Simulation summary

rev-vdW-DF2 gives ZrF₄ on aluminum-terminated D0₂₃-structured ZrAl₃(110) a minimum Zr-Zr bond length between adsorbate and surface of 2.92 Å, a minimum adsorbate–surface Zr–Al distance of 3.02 Å, a minimum adsorbate–surface F–Al distance of 1.91 Å and a longest zirconium-fluorine bond length in the adsorbate of 2.11 Å.